Calculated properties

When rock-salt MgO with 1 Zr for Mg and 1 Mg vacancy in 16 formula units (lowest arrangement found, stress-free, space group I4/mmm, pseudocubic axes a ≤ b ≤ c, single domain at 0 K and fixed strain) is calculated with r²SCAN+rVV10 with PBEsol's Born charges and ε∞ (remark: this method missed its lab check; r2SCAN+rVV10 misses the rise in permittivity seen in real (Be,Mg)O films), the isotropic average of the static dielectric tensor is 11.3, the total (electronic + ionic) dielectric constant along a is 11.2, the static permittivity in the b direction is 11.2 and the static dielectric tensor component ε_cc is 11.5.

We ran DD-r²SCAN + one-dimensional multiphonon theory with HSE06 coupling on the H interstitial adjacent to F at the O position (H_i–F_O) in α-alumina (net spin moment: 1 μB for charge +1, 0 μB for charge 0) (remark: one charge is never the lowest (negative U); one vibration describes it poorly; such values missed their lab check badly, and real capture can be far faster) and found that its direct non-radiative multiphonon capture cross-section for holes at room temperature, defect initially in charge state 0 is 2.4e-21 cm².

When the reaction Rh(CH2CHCH2)(CO)2* + O* → Rh(CH2CHCH)(CO)2* + OH* on Rh(211) precovered with 7.5 O per nm² (1.07 nm² cell) is calculated with r²SCAN+rVV10//rev-vdW-DF2 (remark: the same calculation in rev-vdW-DF2 missed its lab check on clean surfaces' barriers; the layer rearranges into a higher form than its reference, and a lower one may exist; the slab's lower magnetic state isn't used), the energy barrier measured from the isolated adsorbed reactants is 1.15 eV.

When ZrSi2 (Cmcm) (C49 structure, axes c < a < b, in shear on (010) along [001], other stresses relaxed) is calculated with DFT-r2SCAN (remark: not checked against measurements), the engineering shear strain γ_m corresponding to the stress maximum is 17.5 %.